DFT (r2SCAN) predicts that Ti3NbGa2C2 (P3m1) has an Im ε_inter at ħω = 3 eV of 15 and an Im ε_inter at ħω = 5 eV of 13.